crystal  symmetry  method  shear modulus of elasticity [GPa]  modulus of elasticity [GPa]  Poisson's coefficient ν  density [g cm⁻³]  bulk modulus −V(∂P/∂V) [GPa]  universal anisotropy
Na$_{3}$Ca$_{2}$BiO$_{6}$  No. 70  r²SCAN  53.3  132  0.23  4.71  82.1  0.13
VWSi$_{4}$  No. 12  r²SCAN  174  410  0.17  7.39  208  0.81
HfNbCr4  F-43m  r²SCAN  80.8  216  0.34  9.36  223  0.06
MgVB14  Imma  r²SCAN  184  425  0.15  3.04  202  0.16